First-principles data

CHGNet 0.3.0 (machine-learned potential) predicts that Ga<sub>2</sub>Al<sub>2</sub>N<sub>3</sub>As (P3m1) (-2% strain applied along the [11-20] axis) has an energy relative to the unstrained cell of 1.900 meV/atom and a uniaxial stress, positive in tension of -2.213 GPa.